Calculated properties

BaRhSnGe2 [I4mm] by HSE → average volume per atom 23 Å3/atom
LuAg₂GaS₄ [I4̄, No. 82] by HSE12s → calculated Eg 2.9 eV
LiBeP [P4/nmm, No. 129], uniaxial [001] strain of +0.75% by GGA-PBEsol → lowest optical phonon frequency at Γ (imaginary shown as negative) 196.0 1/cm, mean phonon thermal conductivity κph at a temperature of 300 K 9.588 W/m-K, phonon thermal conductivity perpendicular to the c-axis at 300 K 11.85 W/m-K, mean phonon thermal conductivity κph at 300 K, excluding phonon-isotope scattering 9.691 W/m-K
Al₂S₃ [Pbcn, No. 60] by SCAN+rVV10 → average volume per atom 17 Å3/atom
La₂PdCuGe₂ [P6̄m2, No. 187], uniaxial [11̄00] strain of +2.4% by GGA-PBEsol → calculated Eg 0.0 eV
Zr3Cd [Pm-3m] by HSE → average volume per atom 22 Å3/atom
GaAlB2N4 [R3m], -1% biaxial strain in the (0001) plane by r²SCAN → εzz (z normal to the (0001) plane) 0.303 %
ZrHfN2 [Pmmn] by GGA-PBEsol → θD from the mean sound velocity 582.9 K
Pb₂Sb₂O₄BrCl [Amm2, No. 38], uniaxial [001] strain of +1.6% by CHGNet 0.3.0 (machine-learned potential) (remark: doubtful: it relaxed to a cell whose proportions differ from the given one's by over 8%) → average volume per atom 21 Å3/atom
CaRh₃GaGe [P6̄m2, No. 187] by OFR2 → near-Fermi-level density of states (DOS, window half-width ≈ 0.4 eV) 0.470 states/eV per atom
ordered VGe₀.₅Sn₀.₅ [Pmm2, No. 25] by GGA-PBEsol (remark: without LO-TO splitting) → highest-frequency Γ mode without LO–TO splitting 307 1/cm
BaSrCa₂Li [P4/mmm, No. 123] by HSE → calculated Eg 0.0 eV
CaMnS₂O₈ [C2/m, No. 12] by HSE → average volume per atom 13 Å3/atom
CdZn₃GeO₆ [R3m, No. 160] by r²SCAN (remark: doubtful: the gap is so narrow that the bands may be inverted) → CBM effective mass 0.11 mₑ
Al₂NP [R3m, No. 160], ε_biax = -2.4% in the (0001) plane by SCAN+rVV10 → total energy per atom referenced to zero strain 14.86 meV per atom, average in-plane normal stress (+ tensile, − compressive) -6.498 GPa
TiSi₃O₈ [P2/m, No. 10] by r²SCAN → lowest optical phonon frequency at Γ (imaginary shown as negative) 119.5 1/cm, mean phonon thermal conductivity κph at a temperature of 300 K 30.42 W/m-K, mean phonon thermal conductivity κph at 300 K, excluding phonon-isotope scattering 30.74 W/m-K
ordered Ge₀.₆Si₀.₄ [R3̄m, No. 166] by PET-OMat-S (machine-learned potential) → average volume per atom 22 Å3/atom
NiAl₄Ge [P4/mmm, No. 123] by LAK → calculated Eg 0.0 eV
YIr [P63/mmc] by GGA-PBEsol (remark: doubtful) → unscreened plasma energy in the basal plane 3.639 eV
InGaSbN [P4/nmm] by GGA-PBEsol → ΔEf 0.4 eV/atom
PtS [P4₂/m, No. 84], ε_biax = +0.75% in the (001) plane by GFN1-xTB (tight binding) → total energy per atom referenced to zero strain 0.898 meV per atom, average in-plane normal stress (+ tensile, − compressive) 1.054 GPa
Ti₂TaAu [Ama2, No. 40], at the lattice parameters of Ti₂VAu by GGA-PBEsol → calculated Eg 0.0 eV
Ni3Co4Ge2 [P-3m1] by HSE (remark: doubtful) → ΔEf -0.2 eV/atom
Ag₂PS₄ [I4̄2m, No. 121] by mBEEF → near-Fermi-level density of states (DOS, window half-width ≈ 0.2 eV) 0.485 states/eV per atom